Calculated properties

| Formula | Space group | Case | Functional | Remark | Result |
|---|---|---|---|---|---|
| GeCl4(ads) on clean Ir(111) | - | 0.98 intact molecules per nm² | r2SCAN+rVV10 | partly dissociated, with a bond stretched by over 18%; at best metastable, as a reacted form is lower in r2SCAN+rVV10 | shortest adsorbate–surface Ge–Ir distance 2.40 Å; shortest adsorbate–surface Cl–Ir distance 2.39 Å; largest Ge-Cl bond length change upon adsorption 0.440 Å |
| amorphous SiO2 surface with an OH density of 4.1 nm⁻² | - | bis(cyclopentadienyl)cobalt adsorbed on a full inhibitor layer of acetic acid (bound by AcOH + OH* → C2H3O2* + H2O; 3.4 per nm²), less one molecule per cell,, 1.45 nm² surface unit cell | rev-vdW-DF2//r2SCAN+rVV10 | not checked against measurements; one patch of a glass that a learned potential made; the slab has a lower form | adsorption energy for molecular (undissociated) adsorption, negative if favourable -0.57 eV |
| InGaZnO4 in a low-density amorphous state at 5.24 g/cm³ | - | O atom (bonded to 3 In and 1 Ga; 3.41 Å from the defect) at an O vacancy holding one H (charge -1; as H on metal; the missing O was bonded to 2 In and 1 Ga; nearest metals In at 1.6 Å, In at 2.0 Å, In at 2.9 Å, In at 3.5 Å and Ga at 3.5 Å) | r2SCAN meta-GGA | such values missed their lab check; a learned potential made the glass; metals trap two of the electrons, and in HSE06 such forms are almost never as stable as charge +1 | ¹⁷O quadrupolar coupling constant C_Q -3.24 MHz; EFG asymmetry parameter η 0.81 |
| gaseous CoCl2(OMe2) | - | name: dichloro(dimethyl ether)cobalt | binary-encounter-Bethe (BEB) theory on Hartree-Fock orbitals with an ωB97M-V threshold | not checked against measurements; Hartree-Fock's electronic state may differ from DFT's | 70 eV total electron ionisation (EI) cross-section 15.7 Å²; 100 eV total electron ionisation (EI) cross-section 15.5 Å²; 200 eV total electron ionisation (EI) cross-section 12.8 Å²; 500 eV total electron ionisation (EI) cross-section 7.79 Å²; 1000 eV total electron ionisation (EI) cross-section 4.82 Å² |
| ferroelectric orthorhombic HfO2 | - | Ca hopping between interstitial positions, path: the lowest for long-range travel along one line, charge +2 | DFT (PBEsol) | depends on the cell's size; a rival form or path lies close; not checked against measurements | lowest principal value of the migration dipole tensor, P_saddle − ⟨P_ground⟩ with the ground state averaged over its orientations (positive when it dilates the lattice) -10.9 eV; middle eigenvalue of ΔP = P_saddle − ⟨P_ground state⟩, with ⟨ ⟩ the average over orientations (positive for lattice expansion) 3.5 eV; maximum eigenvalue of the elastic dipole difference P_saddle − ⟨Pgs⟩, with ⟨ ⟩ the average over orientations (positive = expansive) 25.0 eV |
| SiMe3Cl adsorbed on θ-TaN(0001), with a full layer of NH in the places of the next N | - | 1.12 intact molecules per nm² | r2SCAN+rVV10 | an idealized termination | min. nonbonded d(H···Ta), H in adsorbate, Ta in surface 3.42 Å; largest Si-Cl bond length change upon adsorption 0.012 Å |
| perovskite-type CaTiO3 incorporating 1 Ga on the Ti sublattice and 1 H in the interstices per 8 formula units | - | most favorable arrangement found, P1 symmetry, no external stress | DD-PBE0 on r2SCAN+rVV10 geometries | not checked against measurements | calculated E_gap 4.01 eV |
| gas-phase reaction B(CF3)3 → B(CF3)2 + CF3 | - | - | a collision-limit estimate on r2SCAN-D4//PBE0-D3(BJ) | not checked against measurements | log10 of the upper limit to the high-pressure-limit rate constant (s⁻¹) at 200 °C -22.8; log10 of the upper limit to the high-pressure-limit rate constant (s⁻¹) at 300 °C -15.3; log10 of the upper limit to the high-pressure-limit rate constant (s⁻¹) at 400 °C -10.1 |
| bixbyite Y2O3 | - | Si on the Y site, charge +1, C2 symmetry, local vibrational mode: the highest of 4 | RPBE at r2SCAN's lattice | its lab check passed, but had no case like this | vibrational frequency in the harmonic approximation 756 1/cm |
| the aqueous cleavage of the In-As bond of InCl2(H2O)-AsH2 (a cluster model of InAs) by acid hydrolysis with H3O⁺ | - | 3 further explicit waters, etchant at 1 mol/L, hydrolysis | ωB97M-V/C-PCM//B3LYP-D4 | this method missed its lab check; includes the metal's uptake of water; the metal may hold too few waters | reactant-complex free energy at 25 °C, referenced to the free reactants 46.7 kJ/mol; Gibbs free energy of the first transition state (H transfer) relative to the separated reactants at 25 °C 91.2 kJ/mol; free-energy change at 25 °C from the separated reactants to the intermediate with the bond unbroken and no new group besides water on the metal 22.6 kJ/mol; Gibbs free energy of the product complex relative to the separated reactants at 25 °C 15.5 kJ/mol |
| electron-impact cracking of SnCl2Br2 gas to SnCl2Br⁺ + Br + 2e⁻ | - | - | r2SCAN-D4//ωB97X-D3(BJ) | not checked against measurements | thermodynamic threshold energy at 0 K 11.56 eV |
| gaseous InMe3(NH3)⁻ | - | doublet, in loosely held pieces, anion of: amminetrimethylindium | ωB97X-D3(BJ) | the ion is at best metastable | Hirshfeld charge of the indium atom 0.10 e; unpaired spin population on indium from Hirshfeld analysis 0.74 |
| pair of neutral Cl and Rh atoms in vacuum | - | energies in the center-of-mass system, classical scattering by the repulsive branch of the lowest state identified | scalar-relativistic ωB97M-V | not checked against measurements | diffusion cross section at 100 eV 3.70 Å²; diffusion cross section at 300 eV 2.35 Å²; diffusion cross section at 1000 eV 1.25 Å²; diffusion cross section at 3000 eV 0.609 Å² |
| thermal ALD of TiSi on Si-terminated TiSi(210) (axes b < c < a) from TiCl4, then SiCl4, then H2 | - | doses: 10 Pa for 2 s then 100 Pa for 10 s then 100 Pa for 10 s, with 5 s purges | a mean-field microkinetic model on rev-vdW-DF2 (worse than guessing on published processes) | this model missed its lab check; no growth of TiSi; that may be false, as this functional puts deposition too far uphill; not yet steady | net areal density of Si atoms added per cycle at 200 °C 0.00 atoms/nm²; net areal density of Ti atoms added per cycle at 200 °C 0.00 atoms/nm² |
| H3PO4 attack on a Si(OH)F2-OSiH3 cluster representing SiO2 with Si–O bond rupture in aqueous medium | - | 3 additional explicit H₂O, etchant at 1 mol L⁻¹, associative reaction path | ωB97M-V/SMD//B3LYP-D4 | this method missed its lab check | E_elec(RC) rel. to isolated reactants -50.3 kJ/mol; ΔE‡_el (separated reactants → TS1, Si-O bond formation) -32.2 kJ/mol; electronic energy ΔE of the first intermediate (an adduct) with the separated reactants as zero -46.5 kJ/mol; Eel(TS2, H transfer) − Eel(separated reactants) -20.0 kJ/mol; electronic energy of the second intermediate (adduct) relative to the isolated reactants -24.5 kJ/mol; electronic energy ΔE of the third TS (rupture of the Si–O bond) measured from the isolated reactants -18.8 kJ/mol |
| Si(001) channel with Al-doped HfO2/SiO2 as gate dielectric | - | O atom (bonded to 2 Si at 1.64 to 1.65 Å with an angle of 144°; 1.6 Å from the defect's centre; at the Si/SiO2 interface at the channel's lower face) at a Si dangling bond (backed by two Si and one O) (charge 0; spin moment 1 μB; 0.5 Å into the Si from the Si/SiO2 interface at the channel's lower face) in a stack | HSE06 ΔSCF | atoms' shifts narrowly missed their lab check; one small model of the interface; the mean of any spin-split line | O 1s CLS vs. the same atom with the defect absent -0.09 eV |
| clean C54-TiSi2(001) surface | - | full inhibitor layer of acetic acid (bound by AcOH → C2H3O2* + H*), A = 1.57 nm², θ = 3.2 molecules nm⁻² | r2SCAN+rVV10 | the slab has a lower form | mean carbon-silicon bond length to the surface 1.97 Å; mean oxygen-titanium bond length to the surface 2.03 Å; mean oxygen-silicon bond length to the surface 1.77 Å; mean charge of a molecule's largest adsorbed fragment from Bader analysis -1.82 e; change in the cell's dipole moment from the uninhibited surface (positive if its positive end points outward) 0.09 e Å |
| pair of neutral Sc and Ru atoms in vacuum | - | lowest electronic state found, relative to the separated-atom limit | scalar-relativistic ωB97M-V | not checked against measurements | pair interaction energy at an interatomic distance of 0.25 Å 9599.1 eV; pair interaction energy at an interatomic distance of 0.3 Å 6400.4 eV; pair interaction energy at an interatomic distance of 0.35 Å 4310.9 eV; pair interaction energy at an interatomic distance of 0.4 Å 2997.1 eV; pair interaction energy at an interatomic distance of 0.45 Å 2155.9 eV; pair interaction energy at an interatomic distance of 0.5 Å 1587.8 eV |
| AlSb | - | In on the Al site, defect conc. 1E20/cm³, charge 0 | HSE06 (partly with r2SCAN force constants) + T-matrix and Boltzmann transport | the same calculation in r2SCAN missed its lab check | phonon thermal conductivity at room temperature with the defect's mass mismatch but unchanged force constants 37.8 W/m·K; lattice thermal conductivity at room temperature with defect scattering from force-constant changes only 56.6 W/m·K |
| cyclo-CCHCHCHCH_ads at the Hf/N-terminated HfN(100) surface | - | - | RPBE//rev-vdW-DF2 | the same calculation in rev-vdW-DF2 missed its lab check; the program warned about an electronic state | ΔEf [CH4(g)/H2(g) reference] 6.24 eV |
| diamond cubic Si | Fd-3m | interstitial Sc, charge 0, spin 3/2, about Td symmetry, nucleus: Si with 4 Si at 2.34 to 2.45 Å and 1 Sc at 2.79 Å, 2.79 Å from the atom with the most spin, mean of 6 alike | PBEsol on HSE06 geometries | the ground state is unsure; sensitive to the k-mesh; the isotropic part lacks core polarization | isotropic hyperfine constant a(²⁹Si) 0.64 MHz; ²⁹Si dipolar hyperfine coupling T (A∥ = a_iso + 2T) -2.05 MHz |
| attack of F⁻(aq) that cleaves the Ga–O linkage in Ga(OH)2(H2O)–OSi(OH)3 (a molecular model of gallium silicate) | - | 3 extra explicit H2O, [etchant] = 1 M, incoming ligand coordinates to the metal first | PBE0-D3(BJ)/SMD//B3LYP-D4 | this method missed its lab check; the change with temperature is unreliable; the metal has fewer neighbors than in many solids, so may react far more easily than its film; the metal may hold too few waters; ωB97M-V's barriers on metals are below measured ones; forms with a further bridge, which can be much lower, were left out | lg(k/s⁻¹) per bond from Eyring theory at 80 °C and c(etchant) = 1 mol/L 4.6 |
| bare Ru(0001) slab | - | Al atom (in C4H10AlO; bonded to O and C, and to 2 Ru of the surface) of reacted AlMe2(OiPr) (split into C4H10AlO (on Ru) and CH3 (on Ru)), θ = 0.99 nm⁻² | r2SCAN ΔSCF on r2SCAN+rVV10 geometries | not checked against measurements; other products may be lower | core-level Al 2p3/2 binding-energy shift (relative to Al bonded to O and 2 C in gaseous AlMe2(OiPr), after adding the adsorbate-free surface's work function) -1.89 eV; initial-state part of the Al 2p3/2 shift (relative to Al bonded to O and 2 C in gaseous AlMe2(OiPr), after adding the adsorbate-free surface's work function) 1.29 eV; final-state (screening) part of the Al 2p3/2 shift (relative to Al bonded to O and 2 C in gaseous AlMe2(OiPr), after adding the adsorbate-free surface's work function) -3.18 eV |
| the gas-phase ion-pair formation e⁻ + Fe(C4H6)(CO)2 → Fe(C4H6)(CO)⁻ + CO⁺ + e⁻ | - | ligand: butadiene | ωB97M-V//ωB97X-D3(BJ) | not checked against measurements; a ground state's spin is unsure | thermodynamic threshold energy at 0 K 14.51 eV |
| Si2CN4 | Aea2 | Cl on N's site, on the 8b site with 1 C neighbours at a mean 1.21 Å | DD-RSH-CAM | a further charge may be stable | highest stable charge state 2 e; lowest value of q among the stable charge states 0.00 e |
| bare monoclinic ZrO2(-111) | - | O atom (bonded to C, and to Zr of the surface; O-C 1.27 Å, O-surface Zr 2.20 Å) of intact adsorbed Mo(CO)6, coverage 0.75 per nm² | r2SCAN ΔSCF on r2SCAN+rVV10 geometries | not checked against measurements | core-level O 1s binding-energy shift (relative to O bonded to C in gaseous hexacarbonylmolybdenum) -3.60 eV; initial-state part of the O 1s shift (relative to O bonded to C in gaseous hexacarbonylmolybdenum) -2.40 eV; final-state (screening) part of the O 1s shift (relative to O bonded to C in gaseous hexacarbonylmolybdenum) -1.20 eV |
| heavily phosphorus-doped 3C-SiC (F-43m, doping concentration 1.8×10²¹ cm⁻³, 3.7% Si-site substitution) | - | periodic neutral impurities, r2SCAN lattice of the undoped host, spin-orbit coupling neglected | HSE06 on r2SCAN geometries | this method missed its lab check | calculated carrier-induced bandgap shift at matched electron density (undoped host, uniform neutralising background) -0.076 eV; electron optical mass in the jellium-doped pure host at equal carrier density 0.363 m₀; unscreened free-carrier plasma energy of the undoped crystal with as many electrons and a uniform neutralising background 2.61 eV |
| unimolecular decomposition of ZrHCl(g) to ZrCl(g) and H(g) | - | - | PBE0-D3(BJ)//ωB97X-D3(BJ) | not checked against measurements; a ground state's spin is unsure | dissociation energy at 0 K 2.95 eV |
| an adlayer of C6H6 on Si-terminated tetragonal MoSi2(112) | - | 1.65 nm² cell | optB88-vdW//rev-vdW-DF2 | not checked against measurements | E_ads per adsorbate at 0.6 nm⁻² (average, negative = bound) -0.82 eV; E_ads per adsorbate at 1.2 nm⁻² (average, negative = bound) -0.79 eV; E_ads per adsorbate at 1.8 nm⁻² (average, negative = bound) -0.70 eV |
| sinoite (Si2N2O) | - | vacancy–F defect pair (V(Si)–F(O)), q = -3 | r2SCAN meta-GGA | - | avg. Bader charge (2 N sites, 2.3 Å from defect center) -2.21 e; Q_Si (Bader, single atom at r = 2.4 Å from the defect centre) 3.13 e; Q_N (Bader, single atom at r = 2.4 Å from the defect centre) -2.21 e; Q_Si (Bader, single atom at r = 3.0 Å from the defect centre) 3.10 e; Q_Si (Bader, single atom at r = 3.2 Å from the defect centre) 3.10 e; avg. Bader charge (2 N sites, 3.2 Å from defect center) -2.31 e |
| Si3N4 on the polar faces of Al0.25Ga0.75N | - | N atom (bonded to 2 Al at 1.84 to 1.90 Å and 2 Ga at 1.95 to 2.00 Å; 1.8 Å from the defect's centre; 1.3 Å into the Al0.25Ga0.75N from the interface at the metal face (0001) of Al0.25Ga0.75N) at an Al dangling bond (backed by three N) (charge +1; 1.2 Å into the Al0.25Ga0.75N from the interface at the metal face (0001) of Al0.25Ga0.75N) in a stack | r2SCAN ΔSCF on HSE06 geometries | atoms' shifts narrowly missed their lab check; one small model of the interface | N 1s binding energy shift referenced to the average in the interior of defect-free Al0.25Ga0.75N 0.54 eV |
| AlClF(ads) → AlCl(ads) + F(ads) on NiAl(110) with mixed Al/Ni termination | - | - | rev-vdW-DF2 | this method puts whole depositions too far uphill | reaction energy E_rxn, non-interacting separate adsorbates 0.78 eV |